Ga substituting for In in Sc3Ni8In (R3m) (1 in 4) was studied in r²SCAN+rVV10, where its density of states within about 0.4 eV of the Fermi energy equals 0.788 states/eV per atom.
Within TM, CaRhBi (Pnma) is found to have a density of states within about 0.4 eV of the Fermi energy of 0.622 states/eV per atom.